Calculated properties

1. amorphous InGaO_x (In/Ga = 2/1), O atom (bonded to 2 In and 1 Ga; 3.20 Å from the defect) at interstitial H (charge -1; as H on metal; nearest metals In at 1.9 Å, In at 2.0 Å, In at 2.3 Å, Ga at 3.2 Å and In at 3.3 Å): LAK on r2SCAN geometries (remark: such values missed their lab check; a learned potential made the glass; usually not the lowest form at this charge) NQCC C_Q for ¹⁷O 5.27 MHz
2. amorphous indium gallium zinc oxide with an atomic ratio of In:Ga:Zn = 2:3:1, O atom (bonded to 1 In, 1 Ga and 1 Zn; 3.60 Å from the defect) at an O vacancy (charge 0; the missing O was bonded to 1 In and 2 Ga; nearest metals Ga at 1.7 Å, Ga at 1.8 Å, In at 2.6 Å, In at 3.2 Å and Zn at 3.5 Å): HSE06 on r2SCAN geometries (remark: such values missed their lab check; a learned potential made the glass) NQCC C_Q for ¹⁷O 4.94 MHz
3. amorphous InZnO_x (In/Zn = 1/3), In atom (bonded to 5 O at 2.06 to 2.24 Å), defect-free quenched configuration #6: HSE06 on r2SCAN geometries (remark: such values missed their lab check, which had only other elements; a learned potential made the glass) C_Q(¹¹⁵In) -231 MHz
4. diamond cubic Si, Pt-F pair (Pt_Si–Fᵢ), total magnetic moment 1 μB for q = 0 and 0 μB for q = -1, metastable configuration at q = -1: r²SCAN (remark: one charge would lose its carrier to a band; such barriers missed their lab check, and real ones can be far lower) ΔEb for electron capture, q = 0 (classical, from potential energy curves along the configuration coordinate) 0.03 eV, ΔEb for e⁻ capture (Marcus), initial charge state 0 0.03 eV, Marcus barrier for hole capture in charge state -1 0.98 eV
5. rutile TiO2 with 4 interstitial H and 1 Ti vacancy in 16 formula units, most stable of the configurations tested, unstressed P1 structure, axes as in ideal rutile with a ≤ b: LDA (remark: not checked against measurements; the rutile cell can't hold a distortion that may lower it; undoped rutile TiO2 comes out much too soft; includes local shifts around the defects) average a-axis polar displacement of titanium atoms 0.027 angstrom, mean Ti polar displacement ⟨ub⟩ 0.015 angstrom, mean Ti polar displacement along the c axis 0.027 angstrom
6. ordered Mg₀.₅Zn₀.₅O in No. 26, substitutional Ta on the Mg site (Ta_Mg), atomically ordered alloy: HSE06 (remark: this charge state isn't settled) nearest-neighbour distance dNN of Ta (neighbour: O), charge +3 1.86 angstrom, displacement of Ta from the lattice site in charge state +3 0.06 angstrom, nearest-neighbour distance dNN of Ta (neighbour: O), charge +2 1.92 angstrom, displacement of Ta from the lattice site in charge state +2 0.14 angstrom
7. rocksalt MgO, Ga-Ti pair (Ga_Mg–Ti_Mg), charge 0, spin 1/2, about C2v symmetry, nucleus: Ti with 6 O at 2.05 to 2.34 Å, part of the defect and with the most spin: DD-PBE0 on HSE06 geometries (remark: not checked against measurements; this charge is never the stable one) ⁴⁷Ti quadrupolar coupling constant 31.4 MHz
8. gas-phase reaction SiBr₂(OCH₃)₂ + CH₃OH → SiBr(OCH₃)₃ + HBr: PW6B95-D3(BJ)//ωB97X-D3(BJ) (remark: the same calculation in ωB97M-V missed its lab check on activation energies) activation enthalpy ΔH‡ at 298 K for the singlet pathway from isolated reactants 42.2 kJ mol⁻¹
9. t-ZrO₂ (110) slab in vacuum (P42/nmc, 6 cation layers), top and bottom surfaces each with 1 HCl added per 26 Å², Miller indices of the 3.6 × 3.6 × 5.2 Å cell: r2SCAN+rVV10 (remark: not checked against measurements; it may have no barrier to the lower form; sensitive to the arrangement of H; only metastable) interlayer spacing between cation layers 1 and 2 (numbered from the surface with the higher vacuum level) 2.486 angstrom, interlayer spacing between cation layers 2 and 3 (numbered from the surface with the higher vacuum level) 2.573 angstrom, interlayer spacing between cation layers 3 and 4 (numbered from the surface with the higher vacuum level) 2.533 angstrom, interlayer spacing between cation layers 4 and 5 (numbered from the surface with the higher vacuum level) 2.628 angstrom, interlayer spacing between cation layers 5 and 6 (numbered from the surface with the higher vacuum level) 2.436 angstrom
10. wurtzite AlN, Mg-Y pair (Mg_Al–Y_Al), charge 0, spin 1/2, about Cs symmetry, nucleus: N with 2 Al at 1.87 to 1.88 Å, 1 Mg at 2.12 Å and 1 Y at 2.17 Å, with the most spin: HSE06 ¹⁴N HFC principal value Aii (lowest in magnitude) -10.3 MHz, intermediate-magnitude principal value of the ¹⁴N hyperfine tensor -10.7 MHz, largest-magnitude principal value of the ¹⁴N hyperfine tensor 90.3 MHz, core-polarization correction to the ¹⁴N Fermi-contact hyperfine coupling -33.5 MHz
11. reaction Ni(CH2CHCH2)2(g) + 3 SiH3Cl(g) → NiSi2(s) + SiCl3CH2CHCH2(g) + CH3CHCH2(g) + 4 H2(g): RPBE//rev-vdW-DF2 (remark: this method missed its lab check, putting depositions too far uphill) electronic energy change of the reaction, ΔE -2.50 eV, ΔG at 200 °C with each gas at 1 bar -3.45 eV, ΔG at 300 °C with each gas at 1 bar -3.65 eV, ΔG at 400 °C with each gas at 1 bar -3.85 eV
12. PtAl2 in Fm-3m, free-standing 0.76 nm diameter [110] nanowire, 11 atoms per repeat, as Al7Pt4, 300 K, current along the wire: r²SCAN (remark: not checked against measurements; magnetic here, unlike the bulk, perhaps spuriously; another spin state competes) conductance in the ballistic limit 3.00 G₀, conductance per unit cross-section in the ballistic limit 0.516 ×10¹⁵ S/m², ballistic G/A as a fraction of the bulk value 0.579, (σ/τ)/(σ/τ)_bulk at equal constant τ 0.299, majority-spin fraction of the ballistic conductance 65 %
13. Zr-site Hf in amorphous Ni₅₀Zr₅₀, mean value over the sites sampled: PBEsol on r2SCAN geometries (remark: the same calculation in r2SCAN missed its lab check; a learned potential made the glass; only 2 sites gave a value; sites were chosen for an easy hop of the host's atom) activation energy offset from zirconium self-diffusion by vacancy hopping (migration energy difference minus vacancy binding energy) 0.09 eV
14. amorphous InZnO_x (In/Zn = 5/1), In atom (bonded to 5 O; 3.74 Å from the defect) at interstitial H (charge -1; as a hydroxyl; nearest metals Zn at 2.5 Å, In at 2.7 Å, In at 2.9 Å, In at 2.9 Å and In at 3.1 Å): HSE06 on r2SCAN geometries (remark: such values missed their lab check, which had only other elements; a learned potential made the glass; it may ionize in a larger cell; metals trap two of the electrons, and in HSE06 such forms are almost never as stable as charge +1; includes a lasting rearrangement of the glass) C_Q(¹¹⁵In) 244 MHz
15. product complex of the gas-phase abstraction Ru(acac)2(CO)2 + OH → Ru(CH3C(O)CHC(CH2)O)(acac)(CO)2 + H2O, doublet; acac: acetylacetonate: PBE0-D3(BJ)//ωB97X-D3(BJ) (remark: not checked against measurements) relative enthalpy at 298 K (vs. separated reactants) -128.5 kJ mol⁻¹
16. HfZrO4 in Pc, C on O's site next to Ta on Hf's site, polar orthorhombic phase, Hf and Zr in alternate (001) planes, charge 0, spin 1/2, on the O site with 2 Hf and 1 Zr at a mean 2.11 Å, about C1 symmetry, nucleus: Hf with 6 O at 2.05 to 2.25 Å and 1 C at 2.23 Å, 2.23 Å from the atom with the most spin: DD-PBE0 on HSE06 geometries (remark: this charge is never the stable one) site spin magnetisation (Voronoi-cell integration) 0.005 electrons
17. gallium arsenide (GaAs) in No. 216, ordered alloy with N substituting for 1 of 8 As atoms, charge-neutral Ga₈As₇N cell with F4̄3m symmetry, under [111] uniaxial tensile stress, remaining stresses zero: GGA-PBEsol (remark: not checked against measurements; the structure may change to another form before the highest stress; earlier instabilities weren't tested) engineering strain corresponding to the ideal tensile strength 19.5 %, change in ideal tensile strength relative to the pure host -19.4 %
18. reaction Zr(MeCp)2* → Zr(MeCp)* + (MeCp)* on Al-terminated D023-ZrAl3(110): rev-vdW-DF2 r(Zr···C) of the scissile bond in the transition structure 3.26 angstrom, ν_imag of the transition state (magnitude, slab frozen) 35 1/cm, q_Bader(ads) at the TS -0.23 e, change in forward activation energy on including zero-point energy 0.00 eV
19. zinc-blende InP in F-43m, Se on P's site next to a vacancy of In, in its lowest form at each charge: HSE06 thermodynamic transition level ε(-1/-2) relative to the valence band maximum at a hydrostatic volumetric strain of -1.5% 0.667 eV, thermodynamic transition level ε(-1/-2) relative to the valence band maximum at a hydrostatic volumetric strain of +1.5% 0.736 eV, ε(-1/-2) − E_VBM at -2% (001) biaxial strain, lowest-energy orientation 0.612 eV, ε(-1/-2) − E_VBM at +2% (001) biaxial strain, lowest-energy orientation 0.635 eV, CTL (-1/-2) from the valence band edge at -1% strain, [110] uniaxial loading, most favourable orientation 0.658 eV, CTL (-1/-2) from the valence band edge at +1% strain, [110] uniaxial loading, most favourable orientation 0.692 eV
20. amorphous In-Ga-Zn oxide (In:Ga:Zn = 1:1:4), Zn atom (bonded to 5 O; 2.59 Å from the defect) at interstitial H (charge -1; as a hydroxyl; nearest metals Zn at 2.3 Å, Zn at 2.5 Å, Zn at 2.5 Å, Zn at 2.6 Å and Zn at 2.9 Å): LAK on r2SCAN geometries (remark: such values missed their lab check; a learned potential made the glass; metals trap two of the electrons, and in HSE06 such forms are almost never as stable as charge +1; includes a lasting rearrangement of the glass) nuclear quadrupole coupling constant C_Q of ⁶⁷Zn 15.1 MHz
21. 4H-SiC, N-P pair (N_C–P_Si), 4H polytype, charge 0, Cs symmetry, local vibrational mode: the highest of 3, mostly of atoms other than the defect's P and N, in a phonon gap: r²SCAN squared amplitude of the normalised mass-weighted eigenvector on a C atom 1.80 Å from the defect P, larger of 2 such values 0.36, lower of the kinetic energy distribution (KED) fractions for the 2 carbon atoms 1.80 Å from the defect's phosphorus 0.25, kinetic energy distribution (KED) fraction for one silicon atom 2.51 Å from the defect's phosphorus 0.08, kinetic energy distribution (KED) fraction for one silicon atom 2.52 Å from the defect's phosphorus 0.05, mode kinetic energy fraction on the defect P 0.04
22. fluorinated cubic bixbyite Y₂O₃(111) with F density 9.3 nm⁻², etch step *YF3 + HF(g) → *YF3-F + H (on 1 O), where F is shared with Y (HF splitting its H-F bond), in-plane cell area of 1.94 nm²: HSE06-D3(BJ)//r2SCAN+rVV10 (remark: not checked against measurements; the surface has many forms, and lower ones may exist) adsorption energy ΔE_ads of the unreacted species (more negative = more strongly bound) -0.79 eV, energy change on forming the product from the separated reactants 0.08 eV
23. CdSe:Cl (wurtzite, P6₃mc) with Cl replacing 2.78% of the Se atoms (4.9×10²⁰ cm⁻³), non-SOC calculation, ordered array of charge-neutral dopants, undoped r2SCAN+rVV10 cell parameters: TASK on r2SCAN geometries (remark: not checked against measurements) ΔE_VBM (doped minus undoped, host cores aligned) -0.034 eV, VBM spectral weight 94 %, fraction of the valence band edge state on chlorine 0.2 %, energy shift of the bottom of the conduction band on doping, with the cores of the host atoms lined up -0.082 eV, unfolded weight at the conduction band edge Ec 99 %, Cl character of the CBM 0.8 %
24. Au_n cluster (n = 4) adsorbed on a 1T-phase SnS₂ monolayer, most stable configuration found, no reaction with the surface: r2SCAN+rVV10 (remark: this method missed its lab check) excess energy per atom relative to the bulk metal 1.45 eV, average binding energy per atom of the supported cluster, free-atom reference (positive = bound) 2.37 eV, E_frag (2 + 2 atoms, fragments adsorbed) 1.47 eV
25. In₂O₃ (amorphous), In atom (with a share of the trapped electrons; neighbours O at 2.09, 2.13, 2.27 and 2.29 Å; nearest metal In at 2.82 Å; 2.5 Å from the defect) at interstitial H (charge -1; as a hydroxyl; nearest metals In at 2.5 Å, In at 2.6 Å, In at 2.8 Å, In at 2.9 Å and In at 3.3 Å): r²SCAN (remark: such values missed their lab check, which had only other elements; a learned potential made the glass; it may ionize in a larger cell; metals trap two of the electrons, and in HSE06 such forms are almost never as stable as charge +1) C_Q(¹¹⁵In) 145 MHz, quadrupolar asymmetry parameter ηQ 0.82
26. HNMe2 adsorbed on bare IrO2(110), coverage 0.83 per nm², intact: r2SCAN+rVV10 (remark: the thin slab distorts) shortest N_ads–Ir_surf bond distance 2.10 angstrom, shortest N-H···O hydrogen bond length, from adsorbate H to acceptor O 1.95 angstrom, largest change in C-N bond length on adsorption 0.027 angstrom, largest change in N-H bond length on adsorption 0.022 angstrom, largest change in C-H bond length on adsorption -0.011 angstrom
27. gaseous SeMe(OSiMe3), name: methyl(trimethylsiloxo)selenium: ωB97M-V//ωB97X-D3(BJ) Se 4p weight in the hole orbital created by vertical ionization 83 %, O 2p weight in the hole orbital created by vertical ionization 11 %, RMS radius of the vertically ionized orbital 1.6 angstrom
28. vacancy-compensated Ba-doped Hf₀.₅Zr₀.₅O₂ (monoclinic, P21/c) with 6.25% Ba on cation sites and 3.12% vacancies on O sites, film constrained in plane to the (001) net of the polar phase, biaxially strained by +2%, own lowest-energy orientation, alloy modeled by one Hf₁₅Zr₁₅Ba₂O₆₂ SQS: HSE06 on r2SCAN+rVV10 geometries (remark: not checked against measurements) highest occupied state relative to that of the polar Pca2_1 film (anion alignment) 0.07 eV, conduction-band offset relative to the polar Pca21 film (anion-aligned) 0.26 eV
29. bixbyite Sc₂O₃, Pd interstitial (Pdᵢ), growth conditions chosen to minimise the dopant's formation energy, Pd chemical potential 0 eV referenced to the element: r2SCAN with HSE06 band edges (remark: a lower state may be missing; an unsure finite-size correction; not checked against measurements) formation energy at the VBM for charge state +4 -2.89 eV, formation energy at the VBM for charge state +3 -1.85 eV
30. reaction Mo(PhEt)2* + O* → Mo(PhEt)* + cyclo[C(CH2CH3)CHCH(O)CHCHCH]* on Mo(111), PhEt: ethylbenzene: optB88-vdW//rev-vdW-DF2 (remark: the same calculation in rev-vdW-DF2 missed its lab check; an adsorbate's ring lies on the surface, and has nearly left its metal; the barrier may be far too high, as the path may not begin at the reactant's lowest pose; only an estimate, as no saddle converged) transition-state energy relative to the separately adsorbed reactants 0.56 eV
31. the product complex of the gas-phase protolysis Pt(MeCp)(CH3)3 + PH3 → Pt(CH3)3(PH2) + MeCpH, singlet; MeCpH: 1-methylcyclopentadiene: r2SCAN-D4//ωB97X-D3(BJ) (remark: not checked against measurements) relative enthalpy at 298 K (vs. separated reactants) 26.2 kJ mol⁻¹
32. reactant complex of the gas-phase ligand exchange Mo(CH2CHCH2)Cp(CO)2 + AlH(CH3)2 → MoHCp(CO)2 + Al(CH2CHCH2)(CH3)2, spin singlet: r2SCAN-D4//ωB97X-D3(BJ) (remark: not checked against measurements) relative enthalpy at 298 K (vs. separated reactants) -56.2 kJ mol⁻¹